Computed values

O-deficient, Y-doped monoclinic Hf<sub>0.5</sub>Zr<sub>0.5</sub>O<sub>2</sub> (P21/c), 12.5% of cation sites holding Y and 3.12% of O sites empty for charge neutrality (fully relaxed Hf<sub>14</sub>Zr<sub>14</sub>Y<sub>4</sub>O<sub>62</sub> supercell, one special quasi-random structure) was studied in LDA, where its min(a<sub>pc</sub>, b<sub>pc</sub>, c<sub>pc</sub>) equals 5.118 Å, its b<sub>pc</sub> (a<sub>pc</sub> ≤ b<sub>pc</sub> ≤ c<sub>pc</sub>) equals 5.170 Å and its longest pseudocubic axis equals 5.262 Å.
Within detailed balance with unit sticking on rev-vdW-DF2, surface-bound IrF<sub>3</sub> on IrSi (011) in the b < a < c axis setting, Si-terminated (remark: this method missed its lab check on binding energies; some starts fell apart, so it may be short-lived) is found to have a log10 of the rate constant for desorption in s⁻¹ at 200 °C of -35.3, a log10 of the rate constant for desorption in s⁻¹ at 300 °C of -26.0 and a log10 of the rate constant for desorption in s⁻¹ at 400 °C of -19.4.
Within r²SCAN on r²SCAN+rVV10 geometries, a rhombohedral HfO<sub>2</sub> (111) slab model (space group R3, No. 146, 5 cation layers, no substrate) (indexed on a 5.1 × 5.1 × 5.1 Å cell, with 1 × (OH⁻ added on the positive face and H⁺ added on the negative face) per 44 Å² cell, faces named by its polarization as cut) (remark: not checked against measurements) is found to have a ΔE<sub>bulk</sub> of the parent phase relative to the m-phase (P21/c) of 203.7 meV per cation.
Within optB88-vdW//rev-vdW-DF2, CH<sub>3</sub>C(C)CHC(CH)CH<sub>3</sub>* → CH<sub>3</sub>C(C)CHC(C)CH<sub>3</sub>* + H* on Ru(0001) (remark: the same calculation in rev-vdW-DF2 missed its lab check) is found to have an activation energy from the adsorbed reactant of 0.19 eV.
Within LAK on r²SCAN geometries, an O atom (bonded to 1 Ga and 2 Zn at 1.81 to 1.95 Å) in InGaZnO<sub>4</sub> (amorphous, low density, 5.53 g/cm³) (defect-free quenched configuration #3) (remark: such values missed their lab check; a learned potential made the glass) is found to have a ¹⁷O C_Q of 4.62 MHz.
Within harmonic transition-state theory on optB88-vdW//rev-vdW-DF2, the bond scission of adsorbed CH2C(O)CHCCHCH that gives CH2C(O)CHCCHC* and H* on rhodium (111) (remark: the same calculation in rev-vdW-DF2 missed its lab check on barriers) is found to have a log10 k<sub>fwd</sub> (s⁻¹) at 200 °C of 7.8, a log10 k<sub>fwd</sub> (s⁻¹) at 300 °C of 8.7, a log10 k<sub>fwd</sub> (s⁻¹) at 400 °C of 9.4 and a log10 of the reverse reaction rate per site in s⁻¹ at unit coverages and 300 °C of 8.8.
one Zr atom on free-standing graphene with a single C vacancy whose 3 rim atoms are replaced by N was studied in r²SCAN+rVV10 (remark: this method missed its lab check), where its binding energy at the most stable site, relative to the free atom (positive = bound) equals 6.22 eV, its E<sub>TS</sub> − E<sub>free</sub> atom for penetration through the sheet equals -4.22 eV, its energy relative to bulk Zr at its deepest site equals -0.27 eV, its energy change on moving one Zr atom from the bulk to the transition state for crossing the sheet equals 1.73 eV, its energy at the most stable site relative to an adatom on the pristine sheet equals -4.36 eV and its energy change from an adatom on the pristine sheet to the transition state for crossing the sheet equals -2.36 eV.
Within r²SCAN+rVV10, polar orthorhombic (Pca21) Hf0.5Zr0.5O2 with Y on 6.25% of the cation sites, Ge on 3.12% of the cation sites and compensating vacancies on 1.56% of the O sites (stress-free, one quasi-random Zr15Hf14Y2GeO63 cell, uniform polarization reversal with the polar and spacer layers swapping roles) is found to have a volume per cation site at the transition state of 33.90 Å3 and a calculated E<sub>g</sub> (at the transition state) of 4.14 eV.
a 3-atom Cu cluster on monolayer MoTe2 (lowest heaped or upright form) was studied in r²SCAN+rVV10, where its smallest Cu-Cu separation within the cluster equals 2.29 Å, its d<sub>min</sub> to surface Te equals 2.49 Å, its q<sub>B</sub>(cluster) equals 0.18 e, its μ<sub>spin</sub>(cluster), Hirshfeld equals 0.1 μ_B and its cluster/support interaction energy with the isolated cluster kept at its adsorbed geometry (positive for attraction) equals 2.76 eV.
Within r²SCAN+rVV10, lead-doped Hf<sub>0.5</sub>Zr<sub>0.5</sub>O<sub>2</sub>, antipolar orthorhombic phase (Pbca), 6.25% of cation sites doped, 3.12% of oxygen sites vacant as compensation (fully relaxed Hf<sub>15</sub>Zr<sub>15</sub>Pb<sub>2</sub>O<sub>62</sub> supercell, one special quasi-random structure) is found to have an O effective coordination number of 3.3 and a mean bond length around O of 2.137 Å.
Within r²SCAN-D4//ωB97X-D3(BJ), the product complex of the gas-phase protolysis Mo(CH2CHCH2)Cp(CO)2 + CH3OH → Mo(CH2CHCH2)(CH3O)(CO)2 + CpH (2S+1 = 1) (remark: not checked against measurements) is found to have an enthalpy relative to the separated reactants at 298 K of 110.3 kJ/mol.
(001)-oriented polar orthorhombic Hf<sub>0.5</sub>Zr<sub>0.5</sub>O<sub>2</sub> (space group Pca2_1) between short-circuited (110)-oriented molybdenum electrodes (8 cation planes thick, ordered alloy, bcc Mo strained to fit the film, abrupt single-domain model, polarization counted from cubic fluorite, with 1 O added for each outermost cation at its top interface) was studied in PBEsol on r²SCAN+rVV10 geometries (remark: not checked against measurements; such voltages were far off in lab checks, mostly with the wrong sign), where its built-in potential difference at zero D field (electron SBH, top minus bottom) equals 0.24 V.